Computed values

crystal & symmetry & method & magnetic moment per atom [μB/atom] \\
\hline
CdTi(BO$_{3}$)$_{2}$ & #148 & r²SCAN & 0.00 \\